DFT results

With HSE06 hybrid DFT, we obtain for Cd₃ZnS₃Te(112̄0) (R3m) (thickness t = 12.4 Å) an ionization potential of 6.48 eV.

Calculations on Rb₂CdSnTe₄(100) (I4̄2m) (thickness t = 13.1 Å) with HISS yield an ionization potential of 6.05 eV.

Calculations on the (101̄1) surface of YScO₃ (yttrium scandate) (R3̄) (thickness t = 13.6 Å) with HSE06 hybrid DFT yield an ionization potential of 5.58 eV.

Calculations on Sr₂ZnPAs(110) (Cmc2₁) (thickness t = 12.2 Å) with HSE06 hybrid DFT yield an ionization potential of 2.98 eV.